[band alignment (HSE06, as a correction to r²SCAN+rVV10)] NaLi5MgTe4 (P2_1/m, #11), (001) facet: lower of the HSE06 electron and hole injection barriers from InP = -1.02 eV, HSE06 valence band offset (hole barrier) from InP at the most stable surface = -1.02 eV, HSE06 conduction band offset relative to InP for the most stable surface = 2.77 eV
[band alignment (HSE06, as a correction to r²SCAN+rVV10)] Na2SrTeI2 (P4/nmm, #129), (001) facet: lower of the HSE06 electron and hole injection barriers from InP = -0.61 eV, HSE06 valence band offset (hole barrier) from InP at the most stable surface = -0.61 eV, HSE06 conduction band offset relative to InP for the most stable surface = 1.74 eV